Calculated properties

Calculations on the (10$\bar{1}$0) surface plane of trigonal Sn$_3$SSe$_2$ in P$\bar{3}$m1 (3.6 Å film) with DFT (PBE) yield a work function of 4.28 eV.
Calculations on the (110) surface plane of CsCl-type AlFe (4.1 Å film) with DFT (PBE) yield a work function of 4.41 eV.
With DFT (PBE), we obtain for a substitutional Nb impurity at the W site in a sheet of WSeTe (8.33% Nb) (remark: doubtful: the k-mesh, or the interpolation on it, may be too coarse) a work function of 4.67 eV.
With DFT (PBE), we obtain for a (111) film of LuH2 (about 14 Å thick, with I for the outermost H) a work function of 3.45 eV.